DFT results

At the RPBE on rescaled r2SCAN geometries level, cleavage on the (211) plane of Rh (space group Fm-3m) (cut between atomic planes 0.78 Å apart) (remark: not checked against measurements; may be of another magnetic state) shows a Griffith work of fracture after relaxation in a 1×1 in-plane cell (both fracture surfaces together) of 4.23 J m⁻², a rigid W_sep (both faces together, unrelaxed) of 4.37 J m⁻² and a σ_max of the rigid traction–separation curve (estimated at the r²SCAN peak position) of 28.7 GPa.
At the PBEsol ΔSCF on r2SCAN+rVV10 geometries level, a Cl atom (bonded to W) of intact adsorbed WOCl4 on clean NiAl(110) surface (adsorption density 1.08 nm⁻²) (remark: its lab check passed, but had no case like this; partly dissociated, with a bond stretched by over 18%; a charge-transfer final state, so the main line may lie higher) shows a Cl 2p3/2 core-level binding energy (CLBE, Fermi-level reference, aligned to one measured peak) of 197.95 eV.
According to r²SCAN, an Mo atom inserted into amorphous SrTiO3 (lowest-energy site per supercell, averaged over supercells) (remark: not checked against measurements; a learned potential made the glass) has a trap level Et − Ev (6+/5+) of 1.06 eV, a trap level Et − Ev (5+/4+) of 1.61 eV, a trap level Et − Ev (4+/3+) of 2.13 eV and a trap level Et − Ev (3+/0) of 2.86 eV.
According to r2SCAN ΔSCF on r2SCAN+rVV10 geometries, a C atom (bonded to H and 3 F) of intact adsorbed CHF3 on pristine (001) facet of m-HfO2 (adsorption density 0.95 nm⁻²) (remark: its lab check passed, but had no case like this; the surface is metastable, as it has a lower form; a bond of the surface opens; less sure, as electrons probably drifted into a level that the hole pulls down) has a C 1s binding energy (referenced to the vacuum level of the adsorbate-free surface, calibrated to one measured line) of 299.13 eV.
At the rev-vdW-DF2 level, the reaction HN(CH3)2* → N(CH3)2* + H* on Al/Cu-terminated θ-CuAl2(101) (remark: not checked against measurements) shows a reaction energy for separately adsorbed reactants and products of -0.21 eV.
At the r2SCAN on HSE06 geometries level, a Be–Si defect pair (BeAl–SiAl) in w-aluminum nitride (charge +1, spin 1/2, about Cs symmetry, nucleus: Al with 4 N at 1.87 to 1.89 Å, 1.89 Å from the atom with the most spin) (remark: the isotropic part lacks core polarization) shows an isotropic ²⁷Al HFCC of -27.4 MHz and a b(²⁷Al) = (A∥ − A_iso)/2 of 0.92 MHz.
At the PBE0-D3(BJ)/SMD//B3LYP-D4 level, the aqueous oxidation of the Ge-H bond of GeH3-H by H2O2 with F⁻ (3 further explicit waters, etchant at 1 mol/L, its parts already together, one-step oxidation) (remark: this method missed its lab check; another saddle is lower in this method; ωB97M-V's barriers for Ge and SiGe are far above those from measured etch rates) shows a Gibbs free energy barrier at 25 °C (largest rise from the reactants or any preceding minimum) of 153.4 kJ mol⁻¹ and a log10 of the Eyring rate constant per bond (s⁻¹) at 25 °C and 1 M preassociated etchant of -14.1.
According to rev-vdW-DF2, SiHI2 on Ru/Si-terminated RuSi(110) (CsCl type) with 5.1 I/nm² precoverage (slab cell with a surface area of 0.97 nm²) (remark: this method missed its lab check on clean surfaces) has an E_f [HI(g)/SiH4(g)/H2(g) reference] of -1.99 eV and a weakening of adsorption relative to the clean surface (positive if weaker) of 1.51 eV.
According to RPBE-D3(0) on r2SCAN+rVV10 geometries, one O guest atom on free-standing monolayer h-BN with a double vacancy (two neighbouring atoms removed) (at the landing position) has a magnitude of the strongest oppositely oriented atomic moment, PAW-sphere integration of 0.54 μ_B and a m_max in the PAW sphere of 0.54 μ_B.
At the rev-vdW-DF2 level, an ordered monolayer of the phosphonic acid C4H11O3P (R-PO(OH)2 → RPO3H* + H*, R = butyl, H* on a surface anion) on bare rutile TiO2(110) (coverage 5.23 molecules nm⁻², 2 per surface cell) (remark: not checked against measurements; sensitive to the slab's thickness; not every molecule is bonded to the surface; protons moved, so the layer isn't quite the equation's product) shows a reaction energy per molecule relative to the uncoated surface and gas-phase molecules (negative = favorable) of -2.13 eV and a ΔE_rxn per unit area (vs uncoated surface + gas, negative if exothermic) of -11.1 eV/nm².
At the r2SCAN+rVV10 level, the reaction As(CH3)3(g) → As(CH3)2* + CH3* (dissociative adsorption; As(CH3)2 goes to the As atom and CH3 to the In atom) at two bonded surface atoms (bare In and bare As) on InAs(110) clean surface (in-plane supercell area 1.57 nm²) shows an As-As bond length of the newly formed bond in the product of 2.45 Å and a C-In internuclear distance across the new bond in the optimized product structure of 2.17 Å.
At the r2SCAN+rVV10 level, one HCl molecule in normal-density amorphous SiO2 generated by bond switching (at the bottleneck in one periodic cell, closest contact 2.55 Å between H of the gas and O of the glass, opening centred 2.49 Å from the nearest atom of the undisturbed structure) (remark: the glass is a bond-switching model; the gas only turns or shifts at the saddle; the top is approximate, as no saddle converged) shows a jump distance of 0.1 Å, a max net atomic shift over the hop (glass atoms only) of 0.0 Å, a migration energy Em for that individual jump from its shallower side, computed with coarser settings of 0.65 eV and an Em of that single hop from its lower-energy site (coarser settings) of 0.67 eV.
At the RPBE-D3//r2SCAN+rVV10 level, atomic N adsorbed on fluorinated bixbyite In2O3(111), with 10.1 F per nm² (0.56/nm² coverage) (remark: not checked against measurements; the gap nearly closes, so it's sensitive to the cell and method; one of several forms of this termination; a bond of the surface opens) shows an adsorption energy E_ads (negative = exothermic) of -1.80 eV and a binding energy relative to ½ N2 (negative = more stable than ½ N2) of 3.26 eV.
According to GGA-PBEsol, the band of the Mo-F stretch of F bonded to Mo (one mode per cell) at the reacting site after the step MoF6 → MoF5* + F* on uncovered (110) face of tungsten (1.1 nm² per periodic cell) (remark: not checked against measurements; the product may have lower forms) has an IR intensity per cell with the field normal to the surface of 110 km/mol.
At the GGA-PBEsol level, Ge,Ti-codoped polar orthorhombic ZrO2 (Pca2₁) with 6.25% Ge and 6.25% Ti on the cation sites (zero stress, single Zr28Ge2Ti2O64 SQS, homogeneous polarization switching via Pbcm, O ions crossing the cation planes) (remark: not checked against measurements; the polar phase is strongly distorted) shows a ferroelectric switching energy barrier of 128.8 meV per formula unit, an end-point energy difference of the switching path (final minus initial) at fixed dopant arrangement of 0.1 meV per formula unit and a switched charge density along c divided by two (Ps) of 81.1 μC/cm2.
According to LC-ωPBE-D3(BJ)/SMD//B3LYP-D4, the aqueous SiH2(GeH3)-GeH3 + HF reaction (Si–Ge cleavage, SiGe cluster model) (no added explicit water, 1 mol L⁻¹ etchant, direct reaction path bypassing any adduct) (remark: this method missed its lab check; ωB97M-V's barriers for Ge and SiGe are far above those from measured etch rates) has a Gibbs free energy barrier at 25 °C (largest rise from the reactants or any preceding minimum) of 190.0 kJ mol⁻¹ and a common logarithm of the transition-state theory (TST) rate per bond per second in 1 molar etchant at 25 °C of -20.5.
According to RPBE, Ti substituting for W at the (211) twin boundary in C11b WSi2 (one solute atom per 0.85 nm²) (remark: not checked against measurements) has a solute segregation energy to the energetically preferred site from a substitutional site in bulk WSi2 (negative if bound) of -0.32 eV.
According to HSE06 on r2SCAN+rVV10 geometries, GaN (wurtzite), Cr content 8.33% of cation sites (cell relaxed to zero stress, single Ga44Cr4N48 SQS, lowest-energy polarization inversion path found with no imposed uniformity, 48 f.u.) has a calculated bandgap (at the transition state) of 1.89 eV.
At the r2SCAN molecular dynamics level, one impact of a neutral 15 eV Ar atom on (2×1)-reconstructed silicon (100) surface with one hydrogen atom bonded to each dimer atom (normal-incidence trajectory, lateral offset 1.92 Å from Si (1.2 Å below top) and 0.14 Å from Si (2.5 Å below top), T = 0 K, depths from the top host atom (positive into the slab)) (remark: one trajectory, not a mean) shows a projectile depth after 48.3 fs of 0.81 Å, a projectile depth after 63.7 fs of 1.15 Å, a projectile depth after 147.3 fs of 1.00 Å, a projectile depth after 272.7 fs of 0.23 Å, a projectile depth after 389.3 fs of -1.41 Å and a projectile depth after 457.5 fs of -2.64 Å.
At the r²SCAN level, the F-43m AlP host with sulfur incorporated at 3.12% of the phosphorus lattice positions (7.6×10²⁰ cm⁻³) (periodic dopants in charge state q = 0, undoped lattice parameters from r2SCAN, w/o SOC) (remark: the same calculation in HSE06 missed its lab check) shows a calculated Δ(EC − EV) of the pristine host with the same density n of jellium-compensated electrons of -0.011 eV, a Drude effective mass of the pure host with as many conduction electrons on a homogeneous positive background of 0.421 m_e and a bare plasma energy of the jellium-doped host at the same electron density of 1.58 eV.
At the RPBE on rescaled rev-vdW-DF2 geometries level, Ge in place of one Si atom in the top plane of the Si/Ti-terminated Ti5Si3(0001) surface (remark: the same calculation in rev-vdW-DF2 missed its lab check on pure metals) shows a substitutional formation energy E_form (Ge supplied by solid germanium, Si removed to solid silicon) of -0.15 eV.
According to PBE0-D3(BJ)//ωB97X-D3(BJ), the gas-phase protolysis Ti(N(CH3)2)2Cl2 + HI → Ti(N(CH3)2)2ClI + HCl (remark: the same calculation in ωB97M-V missed its lab check on activation energies) has an enthalpy barrier at 298 K with respect to the free reactants on the singlet potential energy surface of 24.8 kJ mol⁻¹.
At the r2SCAN-D4/SMD//B3LYP-D4 level, the aqueous Si(OSiH3)2Cl-OSiH3 + H3PO4 reaction (Si–O cleavage, SiO2 cluster model) (1 M etchant, 3 more waters treated explicitly, associative channel) (remark: this method missed its lab check) shows a Gibbs free energy change for forming the intermediate adduct from the separated reactants at 25 °C of 35.1 kJ mol⁻¹ and a ΔGPC relative to isolated reactants (T = 25 °C) of 44.7 kJ mol⁻¹.
At the r²SCAN level, an isolated [100] nanowire with a diameter of 1.32 nm, made of zirconium disilicide (ZrSi2) (space group Cmcm) (wire stoichiometry Zr10Si20, 30 atoms in the 1D unit cell) (remark: this method missed its lab check on elements' work functions; partly reconstructed from the ideal cut) shows an electron work function of 4.24 eV.